Simulation summary

1. ScMn6Sn3Si3 in P-6m2, no. 187, +2.4% biaxial strain parallel to (0001), zero out-of-plane strain: PBEsol density of states N(E) averaged over approximately E_F ± 0.4 eV 0.588 states/eV per atom, spin polarisation of the electronic states near the Fermi level 1.31 %, largest atomic spin magnetic moment 2.126 μ_B, strain energy E_s 17.12 meV/atom, average in-plane normal stress (+ tensile, − compressive) 7.630 GPa
2. Al4NPAs2 in R3m, no. 160: GFN1-xTB (tight binding) lowest Γ-point phonon frequency excluding acoustic modes (imaginary reported as negative) 30.79 1/cm
3. Sc3GaAl2N6 in Cm, no. 8, strained +2.25% in shear between [100] and [001]: PBEsol calculated minimum vertical band gap 2.782 eV
4. CaRh2O4 in Fd-3m, no. 227, [111] axis strained by +4.5%, remaining dimensions unchanged: PBE (remark: doubtful) strain energy E_s 17.70 meV/atom
5. CuAl2 in I4/mmm: PBEsol lowest Γ-point phonon frequency excluding acoustic modes (imaginary reported as negative) 168.4 1/cm
6. BaHg2SnO5 in P3m1, no. 156: r²SCAN+D3(BJ) (remark: doubtful) density of states N(E) averaged over approximately E_F ± 0.2 eV 0.067 states/eV per atom
7. CoS2 in Pa-3, no. 205: PBE density of states N(E) averaged over approximately E_F ± 0.4 eV 0.523 states/eV per atom, spin polarisation of the electronic states near the Fermi level 34.80 %, largest atomic spin magnetic moment 0.777 μ_B; vs experiment: ordered moment 0.882 μB (pyrite type, single crystal, for Co, 20 K, unpolarised neutron diffraction)
8. Sr2TiSnO6 in P4/mmm, no. 123: PBE0 calculated minimum vertical band gap 4.542 eV
9. BaSrZr2O6 in P4/mmm, +2.4% uniaxial strain along [001]: TPSS strain energy E_s 6.879 meV/atom, tension-positive uniaxial stress 6.190 GPa
10. InAl2P3 in I-4m2, no. 119, in the InAl2As3 lattice: PET-MAD-S 1.6+D3(BJ) (machine-learned potential) incompressibility 51 GPa
11. Y2SiWO8 in I-4, no. 82, +0.5% uniaxial strain parallel to [001]: PBEsol (remark: doubtful) hole effective mass (harmonic mean over directions) 3.362 m_0
12. Ca2CrO2Cl2 in I4/mmm: SevenNet-0 (machine-learned potential) (remark: not the ground state) lowest Γ-point phonon frequency excluding acoustic modes (imaginary reported as negative) -51.04 1/cm